Computed values

Task: estimate the DFT (r2SCAN) result for MoAlZnO₄ (101̄1) [R3m] (remark: may be polar).
Answer: E_surf 1.75 J m-2